DFT results

Sr2PtH6 (strontium platinum hydride) in Cmce, (110) surface plane, 7.7 Å thick; DFT (r2SCAN); calculated minimum direct band gap: 2.354 eV
Cu2SnCl6 in R3, sheet, 4 layers; HISS; calculated minimum direct band gap: 2.889 eV; reciprocal of the direction-averaged inverse hole effective mass: 1.593 m_e
VTe2H in R3m; DFT (LDA); calculated minimum direct band gap: 1.073 eV
MgSnO2 in Ama2; hybrid DFT (HSE06); calculated minimum direct band gap: 3.219 eV
Pb4CdS5 (lead cadmium sulfide) in Immm, (100) surface plane, 8.2 Å thick; HSE12s; calculated minimum direct band gap: 2.095 eV
La2GaN3 (lanthanum gallium nitride) in C2/c, (001) surface plane, 17.8 Å thick; hybrid DFT (HSE06); calculated minimum direct band gap: 2.556 eV
PH4I in P4/nmm; HSE06+D3; calculated minimum direct band gap: 4.890 eV
ordered Mg0.25Cd0.75Te in Cm; hybrid DFT (HSE06); calculated minimum direct band gap: 1.898 eV
MgPb2Sn2Se5 (magnesium lead tin selenide) in Imm2; BLYP; calculated minimum direct band gap: 0.428 eV
MgPbSnSe3 in P3m1, (11-20) surface, 4.1 Å film; hybrid DFT (HSE06); calculated minimum direct band gap: 2.732 eV
Fr2ScAgCl6 (francium scandium silver chloride) in Fm-3m, (110) surface plane, 11.0 Å thick; HISS+SOC; calculated minimum direct band gap: 5.260 eV
Ga3Al2N2P3(010) in Cm, 5.3 Å thick; hybrid DFT (HSE06); calculated minimum direct band gap: 1.670 eV